formula & space group & case & theory & computed smallest direct gap [eV] & experimental value \\
\hline
WMo3S5Se3 & Pm & +3% uniaxial strain along [010], other dimensions held & HSE06@PBE & 1.815 & - \\
PtSe₂ & - & freestanding sheet, uniaxially strained in-plane by +1%, normal to a shortest lattice vector & HSE06@PBE & 2.058 & - \\
HfTi3O8 & P2/m & -1.5% biaxial strain in the (001) plane & GFN1-xTB (tight binding) & 1.478 & - \\
CdZn3S2Se2 & R3m & -1.2% biaxial strain in the (11-20) plane & HSE06 & 2.411 & - \\
SnSSe & - & freestanding sheet & HSE06@PBE & 2.154 & - \\
rock-salt BaS & Fm-3m, no. 225 & - & PBEsol & 2.128 & smallest direct gap 3.94 eV (NaCl structure, 2 K, at X) \\
Hf₂GeSiO₈ & I-4m2, no. 119 & - & PBEsol & 4.802 & - \\
InAlP₂ & P-4m2, no. 115 & -1% strain applied along the [001] axis & B3PW91 & 2.951 & Al0.5In0.5P (alloy, F-43m): smallest direct gap 2.61 eV (film, 6e+17 carriers per cm³, p-type cladding layer in laser structure, photoreflectance) \\
W2Mo2S5Se3 & Cm & - & r2SCAN & 1.492 & - \\
Mg₃CdO₄ & Pm-3m, no. 221 & - & HSE06@PBE & 4.768 & - \\
GeSc₂Se₂Te₂ & Imm2, no. 44 & - & PBEsol & 0.232 & - \\
In₂AlN₃ & Immm, no. 71 & at the lattice parameters of Sc₂AlN₃ & HSE06 & 3.009 & - \\
Ga₂PAs & Cm, no. 8 & -1.6% strain applied along the [001] axis & HSE06@PBE & 1.643 & GaP0.5As0.5 (alloy, F-43m): smallest direct gap 2.04 eV (polycrystal, 1e+17 carriers per cm³, 300 K, electroreflectance) \\
ScGeBi₃Se₇ & P3m1, no. 156 & +5.4% [0001]/[11-20] shear strain & HSEsol & 1.025 & - \\
Sn₃Zn₂CdS₃Se₃ & P31m, no. 157 & - & r2SCAN & 1.187 & - \\
SrTiO₂Se & Pmm2, no. 25 & 5 GPa & HSE06 & 2.257 & - \\
Ge₃Hf₃N₈ & P-6, no. 174 & - & GLLB-SC & 2.958 & - \\
wurtzite MgTe & P63mc & -1% biaxial strain in the (0001) plane & HSE06 & 3.148 & unstrained MgTe (β, wurtzite, P63mc): band gap 3.49 eV (direct) \\
La2Cl3I3 & Amm2 & - & GW (G0W0 from PBE) & 4.858 & - \\
ZrOS & P-4m2, no. 115 & 10 GPa & PBE0@PBE & 4.340 & - \\
rhombohedral CsGeCl₃ & - & -1.5% (0001) biaxial strain & GW (G0W0 from LDA) & 3.580 & - \\
ZnSn₂GeO₄ & Cm, no. 8 & +1.2% (100) biaxial strain & PBE & 1.825 & - \\
Tl₂SrPbI₆ & C2/m, no. 12 & -4.5% (001) biaxial strain & PBE & 2.430 & - \\
Pb₂ZrTiO₆ & P4/mmm, no. 123 & - & r2SCAN+rVV10 & 2.006 & - \\
AlAsO4 & P3121 & - & HSE06@PBE & 5.874 & - \\
PbCdSeTe & R3m, no. 160 & +1.6% strain applied along the [0001] axis & PBEsol0 & 1.807 & - \\
ZnCd2Hg3S3Te3 & Cm & - & PBE0 & 0.804 & - \\
ZrPI & P3m1, no. 156 & - & GW (G0W0 from LDA) & 2.378 & - \\
AlGaB₄N₆ & Pm, no. 6 & -3% (001) biaxial strain & r2SCAN & 2.952 & - \\
InGaAl2O6 & Cm & +4.5% biaxial strain in the (010) plane & PBE0@PBE & 4.574 & - \\
BaH2 & P63/mmc & - & GW (G0W0 from PBE) & 4.182 & - \\
In₂CrO₆ & P-31m, no. 162 & +3% strain along the [0001] axis, no transverse cell relaxation & LDA & 0.684 & - \\